r2SCAN gives RuWNiCuAl4 (Fmm2) (remark: doubtful: the cell and its end members may not have kept one structure) a mixing enthalpy with respect to Pmmm Ru2NiCuAl4 and Pmmm W2NiCuAl4 of 27.85 meV/atom.